Zr₄N(110) in Cmce, orthorhombic (11.1 Å thick) was studied in r2SCAN, where its density of states within about 0.2 eV of the Fermi level equals 0.881 states/eV per atom.